Computed values

diamond cubic Si (space group Fd-3m), interstitial Sc, charge +2, spin 1/2, about C3v symmetry, nucleus: Si with 4 Si at 2.33 to 2.48 Å and 1 Sc at 2.49 Å, 2.49 Å from the atom with the most spin
functional: HSE06 hybrid DFT
remark: the isotropic part lacks core polarization
isotropic hyperfine interaction with the ²⁹Si nucleus: -57.3 MHz
axial component b of the ²⁹Si hyperfine tensor (A∥ = a + 2b): -3.77 MHz